DFT results

formula & case & method & remark & isotropic ²⁹Si hyperfine coupling a [MHz] & axial ²⁹Si hyperfine coupling b (A∥ = a + 2b) [MHz] \\
\hline
3C-silicon carbide & Fe$_{\mathrm{Si}}$ defect, 3C polytype, charge +1, spin 1/2, about D2d symmetry, nucleus: Si with 4 C at 1.88 to 1.91 Å, 3.1 Å from the atom with the most spin, mean of 8 alike & DD-PBE0 on HSE06 geometries & the ground state is unsure; may be spin-contaminated; the isotropic part lacks core polarization & -7.39 & -0.76 \\